Calculations on the (110) face of CsCl-type ThSb (thickness t = 16.2 Å) with DFT (r2SCAN) yield an average nearest-neighbour interatomic distance of 3.294 Å, a separation of the film's two opposite outermost atomic planes of 13.86 Å and a closest atom–atom distance of 3.197 Å.

Calculations on a thin film exposing the (111) face of Pd$_6$Zn$_2$B (thickness: approx. 9 Å, indexing: ordered cell, substitution: Ni for outermost Pd) with DFT-PBEsol yield an average nearest-neighbour interatomic distance of 2.134 Å, a thickness between the outermost atoms of 6.423 Å and a first-neighbor distance from a substitutional site to the film's host atoms of 1.933 Å.

Calculations on the (11$\bar{2}$0) face of trigonal Ti$_2$AgCu$_3$ (#156) (thickness t = 6.7 Å) with DFT (r2SCAN) yield an average nearest-neighbour interatomic distance of 2.488 Å, a separation of the film's two opposite outermost atomic planes of 5.760 Å and a closest atom–atom distance of 2.296 Å.

With DFT-PBEsol, we obtain for the (101) face of tetragonal CeCuOTe (#129) (thickness t = 11.1 Å) an average nearest-neighbour interatomic distance of 2.395 Å, a separation of the film's two opposite outermost atomic planes of 10.89 Å and a closest atom–atom distance of 2.187 Å.

Calculations on the (001) surface of Fe8Sn (I4/mmm) (7.1 Å film) with DFT-PBEsol yield an average nearest-neighbour interatomic distance of 2.454 Å, a separation of the film's two opposite outermost atomic planes of 6.449 Å and a closest atom–atom distance of 2.344 Å.

With hybrid DFT (HSE06), we obtain for the (010) face of monoclinic YInSe$_3$ (#11) (thickness t = 4.1 Å) an average nearest-neighbour interatomic distance of 2.665 Å, a separation of the film's two opposite outermost atomic planes of 3.103 Å and a closest atom–atom distance of 2.562 Å.

With DFT (r2SCAN), we obtain for the (010) face of monoclinic MgSn$_5$Te$_6$ (#12) (thickness t = 6.6 Å) an average nearest-neighbour interatomic distance of 3.045 Å, a separation of the film's two opposite outermost atomic planes of 4.280 Å and a closest atom–atom distance of 2.979 Å.

Calculations on the (100) face of orthorhombic Ba$_5$SSe$_4$ (#71) (thickness t = 4.6 Å) with hybrid DFT (HSE06) yield an average nearest-neighbour interatomic distance of 3.087 Å, a separation of the film's two opposite outermost atomic planes of 8.183 Å and a closest atom–atom distance of 2.996 Å.

Calculations on the (110) face of tetragonal Ti$_2$CrZn (#123) (thickness t = 10.8 Å) with DFT (r2SCAN) yield an average nearest-neighbour interatomic distance of 2.562 Å, a separation of the film's two opposite outermost atomic planes of 8.644 Å and a closest atom–atom distance of 2.458 Å.

Calculations on the (10$\bar{1}$0) face of trigonal Fe$_2$Co (#164) (thickness t = 10.3 Å) with DFT (r2SCAN) yield an average nearest-neighbour interatomic distance of 2.402 Å, a separation of the film's two opposite outermost atomic planes of 9.191 Å and a closest atom–atom distance of 2.306 Å.

With DFT (r2SCAN), we obtain for the (110) surface of Zr2Ni2GaSb (I-42d) (8.4 Å film) an average nearest-neighbour interatomic distance of 2.493 Å, a separation of the film's two opposite outermost atomic planes of 6.834 Å and a closest atom–atom distance of 2.456 Å.

Calculations on the (10$\bar{1}$0) face of hexagonal RhNiP (#189) (thickness t = 10.2 Å) with DFT (r2SCAN) yield an average nearest-neighbour interatomic distance of 2.255 Å, a separation of the film's two opposite outermost atomic planes of 8.775 Å and a closest atom–atom distance of 2.200 Å.

Calculations on the (10$\bar{1}$0) face of β-Cr$_2$N (#162) (thickness t = 8.2 Å) with DFT (r2SCAN) yield an average nearest-neighbour interatomic distance of 1.873 Å, a separation of the film's two opposite outermost atomic planes of 7.045 Å and a closest atom–atom distance of 1.814 Å.

Calculations on the (101) face of tetragonal Lu$_2$MoO$_6$ (#121) (thickness t = 7.7 Å) with hybrid DFT (HSE06) yield an average nearest-neighbour interatomic distance of 1.928 Å, a separation of the film's two opposite outermost atomic planes of 6.590 Å and a closest atom–atom distance of 1.752 Å.

Calculations on a sheet of NiSe (R-3m) (3 layers) with r²SCAN+D3(BJ) yield an average nearest-neighbour interatomic distance of 2.301 Å, a thickness between the outermost atoms of 15.24 Å and an average interlayer spacing of 6.022 Å.

Calculations on a thin film exposing the (001) face of Ba$_3$Pd$_3$Cu (thickness: approx. 15 Å, indexing: ordered cell, substitution: Rh for outermost Pd) with DFT-PBEsol yield an average nearest-neighbour interatomic distance of 2.729 Å, a thickness between the outermost atoms of 13.27 Å and a first-neighbor distance from a substitutional site to the film's host atoms of 2.557 Å.

With hybrid DFT (HSE06), we obtain for the (11$\bar{2}$0) face of rhombohedral Cs$_5$AuAs$_2$ (#166) (thickness t = 12.3 Å) an average nearest-neighbour interatomic distance of 3.184 Å, a separation of the film's two opposite outermost atomic planes of 10.57 Å and a closest atom–atom distance of 2.505 Å.

Calculations on a thin film exposing the (001) face of MoCoGe (thickness: approx. 14 Å, indexing: ordered cell, substitution: Ta for outermost Mo) with DFT-PBEsol yield an average nearest-neighbour interatomic distance of 2.396 Å, a thickness between the outermost atoms of 12.79 Å and a first-neighbor distance from a substitutional site to the film's host atoms of 2.522 Å.

With hybrid DFT (HSE06), we obtain for the (100) surface of Cd2HgS2Te (Imm2) (12.9 Å film) an average nearest-neighbour interatomic distance of 2.560 Å, a separation of the film's two opposite outermost atomic planes of 11.71 Å and a closest atom–atom distance of 2.435 Å.

With DFT (r2SCAN), we obtain for the (100) face of tetragonal Fe$_2$ZnAl (#119) (thickness t = 3.6 Å) an average nearest-neighbour interatomic distance of 2.441 Å, a separation of the film's two opposite outermost atomic planes of 3.383 Å and a closest atom–atom distance of 2.361 Å.

With DFT (r2SCAN), we obtain for the (110) face of cubic AgAuPdSn (#216) (thickness t = 18.4 Å) an average nearest-neighbour interatomic distance of 2.806 Å, a separation of the film's two opposite outermost atomic planes of 16.97 Å and a closest atom–atom distance of 2.725 Å.

Calculations on the (100) face of orthorhombic BaGa$_2$Ge$_2$ (#63) (thickness t = 8.8 Å) with DFT (r2SCAN) yield an average nearest-neighbour interatomic distance of 2.658 Å, a separation of the film's two opposite outermost atomic planes of 6.750 Å and a closest atom–atom distance of 2.417 Å.

Calculations on the (10$\bar{1}$0) face of hexagonal YAuO$_2$ (#194) (thickness t = 15.3 Å) with DFT (r2SCAN) yield an average nearest-neighbour interatomic distance of 2.072 Å, a separation of the film's two opposite outermost atomic planes of 14.19 Å and a closest atom–atom distance of 2.011 Å.

With DFT-PBEsol, we obtain for a (010) film of Hf3Pt2PdZnIn2 (about 13 Å thick ({10-10} on the underlying hexagonal axes), with Cd for the outermost In) an average nearest-neighbour interatomic distance of 2.651 Å, a thickness between the outermost atoms of 10.82 Å and a first-neighbor distance from a substitutional site to the film's host atoms of 2.722 Å.